When InP (F-43m) is measured, the surface energy is 0.86 J/m² ((110) face, fracture surface energy). When the rock-salt InP (001) surface (Fm-3m) (16.4 Å thick) is calculated with DFT-r2SCAN (remark: doubtful: it includes the strain energy of another functional's geometry), the specific surface energy is 0.5 J/m².
We ran HSE06@PBE on an isolated sheet of hexagonal In2SeS (P63mc) (2L) (remark: doubtful) and found that its ionization energy is 6.5 eV.
When a (110) slab of InAs (≈11 Å thick, As → Sb substitution at the outermost As sites) is calculated with DFT-PBEsol, the theoretical smallest valence-to-conduction band gap at the same k-point is 0.394 eV.
We ran DFT-PBE on the trigonal CdHg2STe2 (11-20) surface (P3m1) (4.5 Å thick) and found that its EA is 3.8 eV.
When SnO2 (P42/mnm) is measured, the electron affinity is 4.8 eV. We ran revTPSS on the rutile SnO2 (001) surface (P42/mnm) (6.4 Å thick) and found that its EA is 5.8 eV.
We ran DFT-r2SCAN on O substituting for N (next to 1 Hf, 3 Nb and 2 Ta) in HfTaNb4N6 (Pm) (1 in 12) and found that its lattice parameter a is 2.991 Å, its b is 5.602 Å, its cell length c is 7.898 Å, its ⟨dNN⟩ (dopant site, 6-fold coordination) is 2.261 Å and its relative change in volume per atom is 0.331 %.
We ran r²SCAN+D3(BJ) on an isolated sheet of Janus SnSSe (1-layer-thick film) (remark: doubtful) and found that its ionization energy is 6.3 eV.
When a sheet of ScGe2SbS5 (P3m1) (1 layer) is calculated with rVV10, the mean distance to the closest neighbouring atom is 2.674 Å, the out-of-plane distance between the outermost atoms is 12.63 Å and the lattice parameter a is 3.869 Å.
When the (11-20) surface of In5PAs4 (R3m) (4.3 Å film) is calculated with DFT-r2SCAN, the specific surface energy is 0.5 J/m².
We ran MACE-MPA-0 (machine-learned potential) on Co5Ge2Si3 (P4/mmm) and found that its formation energy per atom is -0.3 eV per atom.
When a Te_Bi[0] center in a sheet of GeBi2Te4 (pure-element reservoirs, 28-atom supercell) is calculated with PET-OMat-S (machine-learned potential), the formation energy is 1.1 eV.
When a Ca_Sr center in hexagonal SrPtAs (P63/mmc) (dopant: Ca, 25%) is calculated with DFT-r2SCAN, the lattice parameter a is 4.251 Å, the cell length c is 8.872 Å, the ⟨dNN⟩ (dopant site, 12-fold coordination) is 3.216 Å and the relative change in volume per atom is -2.407 %.
When monoclinic Pt3TeSSe4 (Cm) is calculated with rev-vdW-DF2, the electronic DOS in a window of about ±0.4 eV centered on the Fermi energy is 0.277 states/eV per atom.
We ran SevenNet-l3i5 (machine-learned potential) on a Vac_As[0] center in trigonal C2As2Te (P-3m1) (pure-element reservoirs, 35-atom supercell) (remark: doubtful: it includes the strain energy of another functional's geometry) and found that its formation energy is 3.4 eV.
We ran DFT-PBEsol on the α-PbO2-type GeO2 (100) surface (6.5 Å thick) and found that its EA is 6.5 eV.
When the trigonal MgZnO2 (11-20) surface (P3m1) (6.5 Å thick) is calculated with DFT-PBEsol, the specific surface energy is 1.2 J/m².
We ran DFT (LDA) on the hexagonal InN (10-10) surface (9.1 Å thick) and found that its ionization energy is 5.4 eV.
When the (010) surface of ScGaN2 (Pmmn) (9.0 Å film) is calculated with revTPSS (remark: doubtful: it includes the strain energy of another functional's geometry), the specific surface energy is 1.1 J/m².
When the (010) surface of Cd2ZnTe3 (Imm2) (13.5 Å film) is calculated with HSE06@PBE, the theoretical Eg is 2.1 eV.
We ran DFT-PBE on a Vac_Se[0] center in a sheet of HfSSe (simulation box of 36 atoms) (remark: doubtful) and found that its net spin magnetisation per cell is 0.495 μB and its maximum site-projected spin moment is 0.030 μB.
When a Vac_O[0] center in cubic SrBaNb2O6 (Fm-3m) (pure-element reservoirs, 30-atom supercell) is calculated with DFT-PBE, the formation energy is 6.2 eV.
We ran HSE03 on In3AsSb2 (I-4m2) and found that its theoretical Eg is 0.0 eV.
When Ge2Si3 (Imm2) is calculated with DFT-PBEsol, the theoretical largest energy gap near the Fermi level is 0.320 eV and the theoretical E_LUMO − E_HOMO is 0.320 eV.
Experiment gives ZnS (phase not stated) a band gap of 3.54 eV (bulk). We ran DFT-HSE06 on rhombohedral ZnS (R3m) and found that its theoretical largest energy gap near the Fermi level is 3.723 eV and its theoretical E_LUMO − E_HOMO is 3.723 eV.
We ran DFT (LDA) on monoclinic Sc2In3AlN6 (P2/m) (remark: doubtful: it includes the strain energy of another functional's geometry) and found that its formation energy per atom is -1.0 eV per atom.
We ran PBE+D3(BJ) on a sheet of Sb2SeTe2 (R3m) (1 layer) and found that its cleaving energy is 0.6 J/m².
When Fe2CoAu (Pmmm) is calculated with DFT-PBEsol, the lattice parameter a is 2.688 Å, the b is 3.474 Å, the cell length c is 5.394 Å, the volumetric mass density is 12.12 g/cc, the mean distance to the closest neighbouring atom is 2.447 Å and the minimum atomic pair distance r_min is 2.311 Å.
When an isolated sheet of 3R graphite (C) (3L) is calculated with rev-vdW-DF2, the cleaving energy is 0.4 J/m².
When monoclinic SnGe3F8 (C2) is calculated with r²SCAN+rVV10, the atomic volume is 16 Å3/atom.
When rhombohedral Hf2Zr2WC5 (R-3m) is calculated with DFT-PBE, the formation energy per atom is -0.8 eV per atom.
We ran DFT-PBE on the (010) surface of Sc2Sb2SeTe5 (Cm) (4.0 Å film) and found that its theoretical smallest valence-to-conduction band gap at the same k-point is 0.948 eV.
We ran DFT-PBE on Au substituting for Al (site 6 of 6) in IrAl5Cu (P-6m2) (10% Au) (remark: doubtful) and found that its relative change in volume per atom is 1.473 %.